1. tantalum trialuminide (I4/mmm, tetragonal), tetragonal D0_22, Ta excess of 0.2 at.%: PBEsol + transition-state theory with r2SCAN vibrations (remark: the same calculation in r2SCAN missed its lab check on diffusion in compounds; a lower path may exist) Arrhenius activation energy at 300 °C of the net-transport (not tracer) diffusivity of Ta (along c) 2.77 eV, log10 of the net-transport (not tracer) diffusivity of Ta in cm²/s at 100 °C (along c) -41.3, log10 of the net-transport (not tracer) diffusivity of Ta in cm²/s at 300 °C (along c) -28.2, log10 of the net-transport (not tracer) diffusivity of Ta in cm²/s at 400 °C (along c) -24.6
2. a-HfO2 with an OH site density of 6.7 sites/nm², reaction [C5H7O2]* + HfCl4 → Cl* + [C5H7O2]HfCl3* at a full inhibitor layer of acetylacetone (enol) (bound by Hacac + OH* → C5H7O2* + H2O; 3.3 per nm²), 1.19 nm² periodic slab, gas held at 10 Pa: transition-state theory on rev-vdW-DF2//r2SCAN+rVV10 (remark: not checked against measurements; from a constrained structure, not a true saddle; in the adsorbed product the ligand only bridges to the surface; one patch of a glass that a learned potential made; the product can fall back, so it assumes a further step that takes 1 s; the top may be a constrained point on the way into the layer; with estimated vibrations) log10 of the net rate per site in s⁻¹, ignoring competing reactions (150 °C) 1.0, log10 of the net rate per site in s⁻¹, ignoring competing reactions (250 °C) -0.1, log10 of the net rate per site in s⁻¹, ignoring competing reactions (350 °C) -2.4